Computed values

Calculations on a two-dimensional (2D) nanosheet of B₂CTe (space group #160) (1-layer) with optB86b-vdW yield a density of states within about 0.2 eV of the Fermi level of 0.191 states/eV per atom. With DFT (LDA), we obtain for a two-dimensional (2D) nanosheet of NbMoS₄ (space group #51) (2-layer) a density of states within about 0.2 eV of the Fermi level of 0.509 states/eV per atom. Calculations on the (010) surface of PdNiGeSi (space group Pmn21) (11.4 Å film) with DFT-PBE yield a density of states within about 0.2 eV of the Fermi level of 0.540 states/eV per atom. With DFT-PBE, we obtain for a (111)-oriented W surface (space group #223) (thickness t = 5.5 Å) a density of states within about 0.2 eV of the Fermi level of 1.069 states/eV per atom. Calculations on Fe3CoNi2 (space group C2/m) with DFT-PBEsol yield a density of states within about 0.2 eV of the Fermi level of 0.896 states/eV per atom, a spin polarisation near the Fermi level of -61.13 % and a largest spin moment on one atom of 2.609 μB. With DFT-PBE, we obtain for PtNiGeSi (space group Pmn21) a density of states within about 0.2 eV of the Fermi level of 0.287 states/eV per atom. With DFT-PBE, we obtain for a (110)-oriented face-centered cubic Co surface (thickness t = 5.0 Å) a density of states within about 0.2 eV of the Fermi level of 1.223 states/eV per atom, a spin polarisation near the Fermi level of -71.44 % and a largest spin moment on one atom of 1.861 μB. Calculations on a (0001)-oriented film of Y (≈11 Å thick, Y → Hf substitution at the outermost Y sites) with DFT-PBEsol yield a density of states within about 0.2 eV of the Fermi level of 2.129 states/eV per atom. With DFT-PBE, we obtain for tetragonal FeTe (space group #129) a density of states within about 0.2 eV of the Fermi level of 0.686 states/eV per atom, a mean Fermi velocity of 3.119 10⁵ m/s, a spin polarisation near the Fermi level of 12.96 % and a largest spin moment on one atom of 1.964 μB. As measured, it has an ordered moment of 2.3 μB (for Fe, approximate). With PW91, we obtain for a (111)-oriented L12 Ni₃Mn surface (space group #221) (thickness t = 8.1 Å) a density of states within about 0.2 eV of the Fermi level of 1.028 states/eV per atom, a spin polarisation near the Fermi level of -21.04 % and a largest spin moment on one atom of 3.756 μB. Calculations on a (111)-oriented L12 ScAl₃ surface (thickness t = 9.4 Å) with DFT-r2SCAN (remark: doubtful) yield a density of states within about 0.2 eV of the Fermi level of 0.441 states/eV per atom. With r2SCAN+D3(BJ), we obtain for Cu3Se2 (space group P-421m) a density of states within about 0.2 eV of the Fermi level of 0.818 states/eV per atom. Calculations on a (001)-oriented ordered W₀.₅Mo₀.₅ surface (space group #47) (thickness t = 15.6 Å) with DFT-PBEsol yield a density of states within about 0.2 eV of the Fermi level of 0.655 states/eV per atom. Calculations on a (100)-oriented LuNi₂B₂C surface (space group #139) (thickness t = 6.9 Å) with PW91 yield a density of states within about 0.2 eV of the Fermi level of 0.504 states/eV per atom. With WC, we obtain for PtTe2 (space group P-3m1) a density of states within about 0.2 eV of the Fermi level of 0.425 states/eV per atom. With DFT-PBEsol, we obtain for a (110)-oriented Fe₂CoNi₂ surface (space group #139) (thickness t = 7.0 Å) a density of states within about 0.2 eV of the Fermi level of 1.163 states/eV per atom, a spin polarisation near the Fermi level of -62.58 % and a largest spin moment on one atom of 2.869 μB. With DFT-PBEsol, we obtain for the (110) surface of HfTi2N3 (space group I4/mmm) (4.3 Å film) a density of states within about 0.2 eV of the Fermi level of 0.510 states/eV per atom. With DFT-PBE, we obtain for a (010)-oriented LiSr₂Ge₃ surface (space group #58) (thickness t = 17.6 Å) a density of states within about 0.2 eV of the Fermi level of 0.190 states/eV per atom. With rev-vdW-DF2, we obtain for a two-dimensional (2D) nanosheet of FeCl₂ (space group #166) (2-layer) a density of states within about 0.2 eV of the Fermi level of 0.803 states/eV per atom, a spin polarisation near the Fermi level of -100 % and a largest spin moment on one atom of 3.498 μB. With r2SCAN+rVV10, we obtain for Ta2ZnS4 (space group P-3m1) (remark: doubtful) a density of states within about 0.2 eV of the Fermi level of 0.117 states/eV per atom. With DFT-PBEsol, we obtain for ZrTiN2 (space group R-3m) a density of states within about 0.2 eV of the Fermi level of 0.386 states/eV per atom. Calculations on the (110) surface of AuIn2 (space group Fm-3m) (11.5 Å film) with DFT-PBEsol (remark: doubtful) yield a density of states within about 0.2 eV of the Fermi level of 0.396 states/eV per atom. With RPBE, we obtain for a (110)-oriented film of NbC (≈13 Å thick, Nb → W substitution at the outermost Nb sites) a density of states within about 0.2 eV of the Fermi level of 0.383 states/eV per atom. With DFT-PBEsol, we obtain for the (100) surface of Hf2CSi (space group Imm2) (4.6 Å film) a density of states within about 0.2 eV of the Fermi level of 0.761 states/eV per atom.